Calculated properties

- monoclinic Ni$_2$Pt$_3$Co in C2/m, No. 12: GGA-PBEsol (remark: without LO-TO splitting) highest zone-center phonon frequency 253 cm-1
- orthorhombic VWO$_4$ in Pbcn, No. 60: GGA-PBEsol (remark: not the ground state; doubtful; without LO-TO splitting) highest zone-center phonon frequency 735 cm-1
- tetragonal CuPd$_2$V in P4/mmm, No. 123: SevenNet-0 (machine-learned potential) (remark: without LO-TO splitting) highest zone-center phonon frequency 234 cm-1
- YNi4ZnSn2 in R-3m: GGA-PBEsol (remark: without LO-TO splitting) highest zone-center phonon frequency 252 cm-1